First-principles data

formula  symmetry  case  method  result  experiment
Ca2Y2CAs2  P-6m2, #187  selenium incorporated on the arsenic sublattice (Se_As), 12.5% Se-doped  r²SCAN  a 4.187 Å; unit-cell parameter c 11.96 Å; ⟨d_NN⟩ (dopant site, 6-fold coordination) 3.008 Å; volume change per atom 0.058 %  -
TiSnS4  P2/m, #10  gallium incorporated on the tin sublattice (Ga_Sn), sublattice concentration 1/4  PBE+D3(BJ)  a 5.489 Å; b lattice parameter 3.504 Å; unit-cell parameter c 6.223 Å; ⟨d_NN⟩ (dopant site, 6-fold coordination) 2.475 Å; volume change per atom -2.552 %  -
TiNbGe2Si2  C2, #5  -  GGA-PBEsol  a 4.874 Å; b lattice parameter 8.418 Å; unit-cell parameter c 4.989 Å; D_calc 6.359 g/cm^3; mean nearest-neighbour distance 2.580 Å; lattice angle β of the conventional cell 119.2 °  -
ordered GeS0.25Se0.5Te0.25  Pm, #6  -  r2SCAN+rVV10  a 4.599 Å; b lattice parameter 3.836 Å; unit-cell parameter c 11.01 Å  -
Sn4Si4C5Ge3  Pm, #6  phosphorus incorporated on the carbon sublattice (P_C) (next to 3 Si), 20% P-doped  r²SCAN  a 6.486 Å; b lattice parameter 3.702 Å; unit-cell parameter c 12.15 Å; ⟨d_NN⟩ (dopant site, 3-fold coordination) 2.276 Å; volume change per atom 7.354 %  -
YTaW4  F-43m, #216  molybdenum incorporated on the tantalum sublattice (Mo_Ta), sublattice concentration 1/4  GGA-PBEsol  a 7.574 Å; ⟨d_NN⟩ (dopant site, 16-fold coordination) 3.171 Å; volume change per atom -0.376 %  -
tetrataenite (NiFe)  -  -  GGA-PBE  a 2.514 Å; unit-cell parameter c 3.576 Å; D_calc 8.412 g/cm^3; mean nearest-neighbour distance 2.514 Å; shortest interatomic distance 2.514 Å  a = 2.533, c = 3.582 Å (tetrataenite, tetraauricupride type, primitive tetragonal cell, Z=1); NiFe (tetrataenite, P4/mmm): density = 8.275 g/cm³ (calculated from cell)
SnBiSbTe4  R3m  -  rev-vdW-DF2  a 4.404 Å; unit-cell parameter c 41.73 Å  -